{"compound": "substitution of C2F3O2⁻ for H2O in aqueous [In(H2O)6]³⁺ to form [In(C2F3O2)(H2O)5]²⁺", "system": "ligand, in any protonation state: trifluoroacetate", "method": "ωB97M-V/SMD//B3LYP-D4 with 12 explicit outer waters", "remark": "this method missed its lab check; the method's mean absolute error on like measurements is 1.8 log units", "base-10 logarithm of the binding constant K at 25 °C": 1.8, "standard Gibbs free energy of reaction at 25 °C [kJ/mol]": -10.5}
{"compound": "gaseous SbCl2(OEt)⁻", "system": "doublet, anion of: dichloro(ethoxo)antimony", "method": "ωB97X-D3(BJ)", "center–ligand internuclear distance R(Sb–Cl) [Å]": 2.595, "R_Sb–O [Å]": 1.964, "Cl–Sb–Cl valence angle [°]": 163, "Cl-Sb-O bond angle [°]": 88}
{"compound": "H interstitial near the interface between HfO2/SiO2 and Si0.75Ge0.25(001) strained to Si", "system": "1.0 Å into the Si0.75Ge0.25 from interface 1, the upper (001) face of Si0.75Ge0.25 against SiO2, bonded to 2 Si at charge +1, bonded to 1 Si at charge -1", "method": "HSE", "remark": "one site in one model; this method missed its lab check", "one third of the trace of the 29Si hyperfine tensor A, atom with the most spin, charge state 0 [MHz]": -103.9}
{"compound": "wz-AlN with a cation-site Dy concentration of 8.33%", "system": "stress-free, one quasi-random Al44Dy4N48 cell, single domain", "method": "r²SCAN", "remark": "not checked against measurements", "piezoelectric constant e33 [C/m2]": 1.61, "piezoelectric constant e31 [C/m2]": -0.62, "piezoelectric constant e15 [C/m2]": -0.32, "effective thin-film piezoelectric coefficient e31,f [C/m2]": -1.17}
{"compound": "RuAl", "space_group": "Pm-3m", "system": "Al on Ru's site paired with one Ru vacancy", "method": "r²SCAN", "remark": "not checked against measurements; uses lower magnetic states in which it wasn't relaxed", "binding energy (energy released on pairing) for Ru vacancy and Al on Ru's site [eV]": 0.20}
{"compound": "SiClN(CH3)2 dissociation into N(CH3)2 and SiCl on the Ni-terminated (100) surface of δ-Ni2Si (lattice axes b < a < c)", "method": "harmonic transition-state theory on optB88-vdW//rev-vdW-DF2", "remark": "the same calculation in rev-vdW-DF2 missed its lab check on barriers", "lg(k_fwd/s⁻¹) at 200 °C": 2.7, "lg(k_fwd/s⁻¹) at 300 °C": 4.5, "lg(k_fwd/s⁻¹) at 400 °C": 5.8, "log₁₀(k_−1/s⁻¹), reverse step, per site with θ = 1 for each reacting adsorbate, T = 300 °C": 7.2}
{"compound": "P-doped silica glass (PSG, atomic P/Si = 1/8, Si32P4O74 supercell)", "system": "reaction P=O + NH3 → P(NH2)-OH of one molecule with one P=O bond, at one 1.46 Å bond picked as typical, with the attacked P bonded to O at 1.46, O at 1.55, O at 1.57 and O at 1.58 Å, and the double bond's O to 1 P", "method": "r2SCAN+rVV10", "remark": "barely checked against measurements; the glass is a bond-switching model; probably about 0.2 eV too low, to judge by coupled cluster on molecules", "energy of the transition state with respect to the separated reactants (free molecule and glass) [eV]": 1.49}
{"compound": "gaseous TiCl2(NH2)⁻", "system": "triplet, anion of: amidodichlorotitanium", "method": "ωB97X-D3(BJ)", "Ti Hirshfeld charge [e]": 0.15, "partial charge per Cl atom (Hirshfeld) [e]": -0.41, "q_Hirshfeld(NH2 ligand) [e]": -0.33, "net Hirshfeld spin population at the Ti site": 1.88, "Hirshfeld N_α − N_β for each Cl atom": 0.03, "Hirshfeld spin on NH2": 0.06}
{"compound": "gas-phase dissociative electron attachment e⁻ + ZnEt(OMe) → ZnEt + OCH3⁻", "method": "r2SCAN-D4//ωB97X-D3(BJ)", "remark": "not checked against measurements", "E_th (thermochemical, 0 K) [eV]": 2.06}
{"compound": "initially unpassivated ruthenium (0001) surface with bromine adsorbed to an areal density of 1.3 atoms/nm²", "system": "0.76 nm² cell", "method": "RPBE//r2SCAN+rVV10", "remark": "r2SCAN+rVV10 missed its lab check on level shifts", "φ [eV]": 4.64, "modification-induced work function change, ΔΦ [eV]": -0.16}
{"compound": "hydroxylated monoclinic HfO2(-111), with 2.3 terminal OH and 2.3 bridging OH per nm²", "system": "band of the O-H stretch of OH bonded to Hf (one mode per cell) at the reacting site before the step O-H* + HfBr4 → O-HfBr3* + HBr, 1.3 nm² cell", "method": "r2SCAN+rVV10", "average length of the stretching bonds [Å]": 0.961, "Cartesian harmonic force constant k coupling the two atoms along their bond [eV/Å²]": 49.7}
{"compound": "Al–N bond cleavage in Al(OH)2(H2O)-NHAl(OH)2(H2O) (a cluster model of AlN) by HF together with H3O⁺ in aqueous solution", "system": "3 further explicit waters, etchant at 1 mol/L, its parts already together, a path on which the metal first binds the new group", "method": "LC-ωPBE-D3(BJ)/SMD//B3LYP-D4", "remark": "this method missed its lab check; includes the metal's uptake of water; the metal may hold too few waters; forms with a further bridge, which can be much lower, were left out", "Gibbs free energy of the reactant complex relative to the separated reactants at 25 °C [kJ/mol]": -71.7, "activation free energy ΔG‡ from the isolated reactants to TS1 at 25 °C (H transfer with formation of the Al-F bond) [kJ/mol]": -13.1, "Gibbs free energy of the intermediate (bond intact, new non-water ligand on the metal) relative to the separated reactants at 25 °C [kJ/mol]": -98.9, "ΔG(TS2, Al–N cleavage + H transfer) vs. separated reactants at 25 °C [kJ/mol]": -18.0, "Gibbs free energy change from the separated reactants to the product complex at 25 °C [kJ/mol]": -119.9}
{"compound": "RuHCl3 → RuCl3 + H (gas phase)", "method": "CCSD(T)//ωB97X-D3(BJ)", "remark": "not checked against measurements; some of this molecule's thresholds have a large triples correction; a ground state's spin is unsure", "BDE at 0 K [eV]": 2.38}
{"compound": "gas-phase reaction Hf(CH3O)(MeCp)2(CH3) + SiH3NHSiH3 → Hf(N(SiH3)2)(CH3O)(MeCp)(CH3) + MeCpH", "system": "second reactant: a molecular model of an imide bridge; surface modeled: silicon nitride; MeCpH: 1-methylcyclopentadiene", "method": "ωB97X-D3(BJ)", "entropy change from separated reactants to the transition state on the singlet potential energy surface at 298 K and 1 bar [J/(mol K)]": -209.7, "zero-point energy correction to the activation enthalpy from separated reactants (singlet pathway) [kJ/mol]": -7.7}
{"compound": "In–As bond oxidation in In(OH)2(H2O)-AsH2 (InAs model cluster) by aqueous HO2⁻", "system": "3 further explicit waters, etchant at 1 mol/L, multistep oxidation", "method": "ωB97M-V/SMD//B3LYP-D4", "remark": "this method missed its lab check; probably too high, as this functional overestimates saddles with a long O-O bond; the metal has fewer neighbors than in many solids, so may react far more easily than its film; the metal may hold too few waters; ωB97M-V's barriers on metals are below measured ones", "ΔG‡ at 25 °C (maximum rise in G from the reactants or any prior minimum) [kJ/mol]": 115.3, "log10(k_Eyring/s⁻¹) per bond at 25 °C with 1 mol/L etchant": -7.4}
{"compound": "α-cristobalite SiO2(101) with 4.9 single silanols per nm²", "system": "C atom (in CH4AlO; bonded to 3 H and Al) of the adsorbed product of the step O-AlMe2* + H2O → O-AlMe(OH)* + CH4 (earlier: AlMe3 monomer binds at O-H and loses Me as CH4), coverage 0.61 per nm²", "method": "HSE06 ΔSCF on r2SCAN+rVV10 geometries", "remark": "not checked against measurements; the product may have lower forms", "C 1s CLS (reference: C bonded to 3 H and Al in TMAl gas) [eV]": -0.32}
{"compound": "5-layer stack of MoS2 in AbA BcB CaC BcB AbA stacking", "system": "sites lettered from the bottom, anions in capitals", "method": "DFT-LDA", "remark": "not checked against measurements", "change in average atomic-site electrostatic potential from layer 1 to layer 2 (numbered from the bottom up) [mV]": -68.8, "change in average atomic-site electrostatic potential from layer 2 to layer 3 (numbered from the bottom up) [mV]": -80.4, "change in average atomic-site electrostatic potential from layer 3 to layer 4 (numbered from the bottom up) [mV]": 80.4, "change in average atomic-site electrostatic potential from layer 4 to layer 5 (numbered from the bottom up) [mV]": 68.8}
{"compound": "HfZrO4", "space_group": "Pc", "system": "interstitial H next to interstitial H, an ordered alloy, in its lowest form at each charge", "method": "r²SCAN", "remark": "not checked against measurements", "relaxation volume ΔV_rel of the 0 charge state [Å3]": 5.4, "dE_f/dε for biaxial strain in the (001) plane, tension positive, q = 0 [meV/%]": -118, "strain derivative of the defect formation energy under uniaxial tension along [100], charge state 0 [meV/%]": -27}
{"compound": "a-In-Zn-O (cation ratio In:Zn = 1:2)", "system": "O atom (bonded to 1 In and 2 Zn; to 2 In and 2 Zn without the defect; 2.78 Å from the defect) at an O vacancy (charge +2; the missing O was bonded to 3 In and 2 Zn; nearest metals Zn at 2.2 Å, In at 2.4 Å, In at 2.4 Å, Zn at 2.4 Å and In at 2.6 Å)", "method": "r²SCAN", "remark": "such values missed their lab check; a learned potential made the glass", "NQCC C_Q for ¹⁷O [MHz]": -2.51, "η_Q": 0.82}
{"compound": "adsorbate-free W(110)", "system": "surface W atom (bonded to 10 W, and to 2 C and Ru of the adsorbate; 0.1 Å below the adsorbate-free surface's top heavy atom) beside reacted tricarbonyl(1,3-cyclohexadiene)ruthenium (split into C8H8O2Ru (on W) and CO (on W)), coverage 0.88 per nm²", "method": "PBEsol ΔSCF on r2SCAN+rVV10 geometries", "remark": "its lab check passed, but had no case like this; other products may be lower", "W 4f7/2 core-level binding energy (CLBE, Fermi-level reference, aligned to one measured peak) [eV]": 31.18, "tungsten 4f7/2 core-electron binding energy shift (ΔCEBE) from the same level in the substrate [eV]": -0.22}
{"compound": "O atom adsorbed on the clean Rh(111) surface", "system": "coverage 1.01 per nm²", "method": "RPBE", "min. d(O–Rh), adsorbate O to surface Rh [Å]": 2.00}
{"compound": "bis(N,N'-diisopropylacetamidinato)manganese adsorbed on hydroxylated α-Al2O3(0001), with 15.3 bridging OH per nm²", "system": "coverage 0.73 per nm², intact", "method": "r2SCAN+rVV10", "surface deformation energy [eV]": 0.05, "ΔE_def of the adsorbate [eV]": 0.13, "interaction energy of the deformed adsorbate and surface [eV]": -1.41, "non-local van der Waals contribution to the adsorption energy [eV]": -0.90}
{"compound": "Os⁻ + Br channel of DEA to gaseous OsBr", "method": "B2GP-PLYP-D3(BJ)//ωB97X-D3(BJ)", "remark": "not checked against measurements; includes a large, rough spin-orbit shift", "E_th (thermochemical, 0 K) [eV]": 2.13}
{"compound": "an isolated pair of neutral B and Cr atoms", "system": "lowest electronic state found, relative to the separate atoms", "method": "scalar-relativistic CCSD(T)", "remark": "not checked against measurements", "potential energy of interaction with the atoms 1.4 Å apart [eV]": 1.522, "potential energy of interaction with the atoms 1.5 Å apart [eV]": 0.460, "potential energy of interaction with the atoms 1.6 Å apart [eV]": -0.117}